First-principles data

HISS gives the (001) face of Pt1 Y3 (space group Pnma, #62) (6.4 Å slab) (remark: doubtful) an electron work function of 3.45 eV.
DD-PBE0 gives K-site Rb in HfK2H6 (space group P-62m) (16.7% Rb) a theoretical width of the largest electronic gap close to EF of 5.815 eV and a theoretical electronic gap between occupied and empty levels of 5.815 eV.